According to r2SCAN+rVV10, the etch step (*Ge)GeH3 → *GeH + GeH2(g) (GeH2 leaving; once the site has reacted with 2 H2) on Si0.5Ge0.5(100)-(2×1), with one H on each dimer atom (1.22 nm² cell) (remark: may include the relief of strain in an etched pit; one random arrangement of the alloy) has a final-state length of the newly formed Ge–H bond of 1.54 Å.
According to r2SCAN+rVV10//rev-vdW-DF2, the reaction N2H4* → 2 NH2* on Rh(111) precovered with 2.5 Me-amd per nm² (1.57 nm² cell, Me-amd: N,N'-dimethylacetamidinate) (remark: the same calculation in rev-vdW-DF2 missed its lab check on clean surfaces' barriers; any barrier to entering the layer is left out; the slab's lower magnetic state isn't used) has a transition-state level on the energy profile, with the gas-phase reactant as zero of -0.89 eV.
At the rev-vdW-DF2 level, an ordered monolayer of the alcohol C4H10O (R-OH → RO* + ½ H2, R = butyl) on clean Au(111) (molecules packed at 4.58 per nm², 1 to a cell) (remark: without the herringbone reconstruction) shows a tail gauche bond count of 0 per cell, an average number of bonds between adsorbate and surface, N$_{b}$ of 2 per molecule and a mean O_ads–Au_surf bond length of 2.27 Å.
According to RPBE on rescaled rev-vdW-DF2 geometries, one scandium atom incorporated on the aluminum sublattice of IrAl at 4.4 Å below the Al/Ir-terminated (110) face (remark: the same calculation in rev-vdW-DF2 missed its lab check on pure metals) has a substitution energy of Sc for Al relative to bulk Sc and bulk Al of 0.07 eV.
According to rev-vdW-DF2, CH$_{3}$OH adsorbed on Ru(0001) precovered with 1.3 dmpd per nm² (1.59 nm² cell, dmpd: 2,4-dimethylpentadienyl) (remark: this method missed its lab check on clean surfaces; the clean surface's cell may differ in width) has a change in adsorbate binding energy from the clean surface (positive = weakened, negative = strengthened) of 0.13 eV.
According to HSE06//r2SCAN+rVV10, the removal of one surface atom as H2O(g) on bare TiO$_{2}$-terminated tetragonal SrTiO$_{3}$(001) after adsorption of 2.5 HBr per nm² (1.21 nm^2 surface supercell) (remark: not checked against measurements; a rebuilt layer, which a real surface needn't reach; an upper bound) has a lowest removal energy found among the sites, with any ligands supplied by the surface of 1.44 eV.
At the rev-vdW-DF2 level, the dissociation of adsorbed Co(CO)$_{4}$ into adsorbed Co(CO)$_{3}$ and CO on Si-terminated CoSi$_{2}$(111) with 5.4 preadsorbed Co atoms per nm² (cell cross-section 1.12 nm^2) (remark: this method missed its lab check on clean surfaces' barriers; an adsorbed state may be short-lived; it may split as it lands; the program warned about an electronic state; no saddle, as the path falls straight to the products) shows a maximum energy along the proposed reaction path, relative to the adsorbed reactant of 0.00 eV.
At the HSE06 on r2SCAN geometries level, Pb-substituted AlN (P63mc, Al-site dopant fraction 2.78%, dopant concentration 1.3×10²¹ cm⁻³) (periodic dopants in the neutral charge state, lattice vectors of the r2SCAN-relaxed undoped host, spin-orbit effects omitted) (remark: not checked against measurements; the conduction band edge is ill-defined) shows a doping-induced shift of the lowest level of the split conduction band edge (minority spin) of -1.477 eV, a spectral weight carried by the lowest level split from the bottom of the conduction band, for minority spin of 27 %, a dopant-induced shift ΔE of the second-lowest sublevel of the minority-spin conduction-band edge of 0.259 eV and a minority-spin spectral weight of the second-lowest level of the split conduction band edge of 71 %.